{"compound": "In6AlGa3P10", "space_group": "C2", "method": "LDA", "remark": "doubtful: it includes the strain energy of another functional's geometry", "In3Ga2P5–In3Al2P5 mixing energy (I-4m2 endmembers as reference) [meV/atom]": 0.529}